GeS2 (Pnma) (gap: HSE06, wavelength: 589, thickness: 500) was studied in an independent-particle absorption spectrum (r2SCAN, shifted to HSE06's gap), where its theoretical absorption onset offset E_onset − Eg equals 0.40 eV, its n at 589 nm equals 2.43 and its birefringence (λ = 589 nm) equals 0.037. In experiments on GeS2 (amorphous), the refractive index is 2.2 (at 589 nm).
Within an independent-particle absorption spectrum (r2SCAN, shifted to HSE06's gap), GaNaK2P2 (Ibam, No. 72) (gap: HSE06, wavelength: 589, thickness: 500) is found to have a theoretical absorption onset offset E_onset − Eg of 0.19 eV, a variation of the optical absorption onset with polarisation of 0.15 eV, an α(589 nm) of 0.00 per μm, a photovoltaic efficiency limit for an absorber thickness of 500 nm of 13.6 %, a n at 589 nm of 2.81 and a birefringence (λ = 589 nm) of 0.182.
Pb2TlS2Br (C2/m, No. 12) (gap: own, wavelength: 589, thickness: 500) was studied in r2SCAN+rVV10, where its theoretical absorption onset offset E_onset − Eg equals 0.36 eV, its theoretical Kane energy EP of the lowest direct interband transition equals 0.10 eV, its variation of the optical absorption onset with polarisation equals 0.37 eV, its α(589 nm) equals 3.86 per μm, its photovoltaic efficiency limit for an absorber thickness of 500 nm equals 21.9 % and its n at 589 nm equals 3.62.
K2AuBi (Cmcm) (gap: HSE06, wavelength: 589, thickness: 500) was studied in an independent-particle absorption spectrum (r2SCAN+rVV10, shifted to HSE06's gap), where its theoretical absorption onset offset E_onset − Eg equals 0.35 eV, its variation of the optical absorption onset with polarisation equals 0.34 eV, its α(589 nm) equals 10.54 per μm, its photovoltaic efficiency limit for an absorber thickness of 500 nm equals 21.9 %, its n at 589 nm equals 4.57 and its birefringence (λ = 589 nm) equals 2.431.
TiNa2O3 (P21/c, No. 14) (gap: G0W0, wavelength: 278, thickness: 500) was studied in an independent-particle absorption spectrum (r2SCAN+rVV10, shifted to G0W0's gap), where its theoretical absorption onset offset E_onset − Eg equals 0.02 eV, its n at 278 nm equals 1.86 and its birefringence (λ = 278 nm) equals 0.133.
Within an independent-particle absorption spectrum (r2SCAN, shifted to HSE06's gap), T2-Al2MgC2 (P-3m1, No. 164) (gap: HSE06, wavelength: 589, thickness: 500) is found to have a theoretical absorption onset offset E_onset − Eg of 1.34 eV, a variation of the optical absorption onset with polarisation of 0.01 eV, an α(589 nm) of 0.00 per μm, a photovoltaic efficiency limit for an absorber thickness of 500 nm of 0.1 %, a n at 589 nm of 2.76 and a birefringence (λ = 589 nm) of 0.251.
Within an independent-particle absorption spectrum (r2SCAN, shifted to G0W0's gap), Ga3ZnTc5Si6 (P1, No. 1) (gap: G0W0, wavelength: 589, thickness: 500) is found to have a theoretical absorption onset offset E_onset − Eg of 0.19 eV, a n at 589 nm of 4.85 and a birefringence (λ = 589 nm) of 0.321.
Within an independent-particle absorption spectrum (r2SCAN, shifted to r2SCAN+rVV10's gap), Ba2Na2Po2O (I4/mmm, No. 139) is found to have a theoretical absorption onset offset E_onset − Eg of 0.31 eV.